We ran DD-PBE0 on HSE06 geometries on the Hf_In-Vac_Ga complex in IGZO (space group P2/m, #10) (Ga and Zn ordered in rows, charge -1, spin 1/2, on the In site with 6 O at a mean 2.19 Å, about C1 symmetry, nucleus: Zn with 4 O at 1.95 to 2.00 Å, 1.96 Å from the atom with the most spin, the higher in isotropic coupling's size of 2 such) and found that its net spin on the atom (in its Voronoi cell) is 0.008 electrons.

We ran DD-r2SCAN on Sn on Hf's site next to a vacancy of O in monoclinic HfO2 (space group P21/c) (on the O site with 3 Hf neighbours at a mean 2.08 Å, net spin 0 μB at charge +2 and 1 μB at charge +1, in a metastable form at charge +2) (remark: one charge is never the lowest (negative U); such values missed their lab check) and found that its relaxation energy (charge +2, from the geometry of charge +1) is 1.53 eV, its Huang Rhys factor (charge +2, from the geometry of charge +1) is 49, its effective phonon energy (charge +2, along the +2/+1 configuration coordinate) is 28 meV, its relaxation energy (charge +1, from the geometry of charge +2) is 1.52 eV, its Huang Rhys factor (charge +1, from the geometry of charge +2) is 48 and its effective phonon energy (charge +1, along the +2/+1 configuration coordinate) is 28 meV.

When wurtzite AlN with Mg on 8.33% of the cation sites and Sn on 8.33% of the cation sites (stress-free, one quasi-random Al40Mg4Sn4N48 cell) is calculated with r²SCAN (remark: the same calculation in r2SCAN+rVV10 missed its lab check), the optical permittivity perpendicular to c is 4.43 and the optical permittivity along c is 4.66.

When the gas-phase dissociative electron attachment e⁻ + NbF4(NHMe) → NbF4 + NHMe⁻ is calculated with ωB97M-V//ωB97X-D3(BJ) (remark: not checked against measurements), the thermochemical threshold energy at 0 K is 2.85 eV.

When an In atom (bonded to 5 O; 3.78 Å from the defect) at interstitial H (charge +1; as a hydroxyl; nearest metals Zn at 2.5 Å, In at 2.6 Å, Ga at 2.6 Å, In at 3.3 Å and Ga at 3.4 Å) in amorphous oxide with a metal composition of In:Ga:Zn = 4:2:3 is calculated with LAK on r2SCAN geometries (remark: such values missed their lab check, which had only other elements; a learned potential made the glass; includes a lasting rearrangement of the glass), the quadrupole coupling C_Q of ¹¹⁵In is 208 MHz.

When a surface O atom (bonded to H and Si, and to Al of the adsorbate; level with the adsorbate-free surface's top heavy atom) beside intact adsorbed AlMe on α-cristobalite SiO₂(101) surface with 4.9 single silanol groups per nm² (surface concentration Γ = 0.61 nm⁻²) is calculated with r2SCAN+rVV10, the bond length O-H is 0.97 Å, the bond length O-Si is 1.66 Å and the bond length O-Al (to the adsorbate) is 2.23 Å.

We ran optB88-vdW//rev-vdW-DF2 on AlH2(CH3) adsorbed on Al-terminated RuAl(100) (remark: the same calculation in rev-vdW-DF2 missed its lab check on binding energies) and found that its harmonic free energy of adsorption at 10 Pa (200 °C) is -1.01 eV, its harmonic free energy of adsorption at 10 Pa (300 °C) is -0.74 eV and its harmonic free energy of adsorption at 10 Pa (400 °C) is -0.47 eV.

When the reaction [C4H9S]* + MoO2Cl2 → Cl* + [C4H9S]MoO2Cl at a full inhibitor layer of butanethiol (bound by BuSH + OH* → C4H9S* + H2O; 3.1 per nm²) on amorphous Ta₂O₅ surface with an OH density of 4.7 nm⁻² (1.27 nm² surface unit cell, gas-phase pressure of 10 Pa) is calculated with transition-state theory on optB88-vdW//r2SCAN+rVV10 (remark: not checked against measurements; one patch of a glass that a learned potential made; the slab has a lower form; with estimated vibrations), the Arrhenius activation energy of desorption of the gaseous product (400 °C) is 1.36 eV and the log10 of the rate constant of desorption of the gaseous product in s⁻¹ (400 °C) is 10.3.